First-principles data

Crystal  Space group  Theory  Result
Y2MgAu3Zn4  No. 115  r²SCAN  average Bader volume per Y atom 16.4 Å3; average Bader volume per Mg atom 6.2 Å3; average Bader volume per Au atom 27.7 Å3; average Bader volume per Zn atom 17.6 Å3
Ni3Sn2V(PO4)6  No. 146  HSE  theoretical band gap 2.58 eV
InAsTe3  No. 11  r2SCAN+rVV10  Pugh's ratio B/G 1.86; longitudinal elastic wave velocity (v_l) 2.93 km s⁻¹; transverse acoustic velocity 1.64 km s⁻¹; v_m 1.83 km s⁻¹; Debye temperature θ_D 175 K; amorphous limit of the lattice thermal conductivity 0.36 W/mK
Sr4Ni  Pm-3m  r²SCAN  interband contribution to ε_2 at 0.5 eV 26; interband contribution to ε_2 at 0.75 eV 39; interband contribution to ε_2 at 1 eV 29; interband contribution to ε_2 at 1.25 eV 22; interband contribution to ε_2 at 1.5 eV 17; interband contribution to ε_2 at 2 eV 9.0